{"compound": "tin(II) iodide", "space_group": "Pnma, no. 62", "method": "optB88-vdW", "magnetic moment [Bohr magnetons per atom]": 0.0}
{"compound": "BaI2·H2O", "space_group": "Pnma, no. 62", "method": "r2SCAN+rVV10", "shear modulus [GPa]": 12, "Young's modulus [GPa]": 30}